First-principles data

PtNi2B (010) (space group No. 63), sites: 1 by RPA, on RPBE's structures → RPA adsorption energy of H2O -0.37 eV, RPA adsorption energy of NH3 -0.97 eV, E_ads(H2O) − E_ads(NH3) (RPA) 0.59 eV
alpha-WB (space group I41/amd), (001) surface, sites: 1 by RPA, on RPBE's structures → RPA adsorption energy of H2O -0.73 eV, RPA adsorption energy of NH3 -1.34 eV, E_ads(H2O) − E_ads(NH3) (RPA) 0.61 eV
TcIr7 (space group Fm-3m), (111) surface, sites: 1 by RPA, on RPBE's structures → RPA adsorption energy of H2O -0.73 eV, RPA adsorption energy of NH3 -1.25 eV, E_ads(H2O) − E_ads(NH3) (RPA) 0.52 eV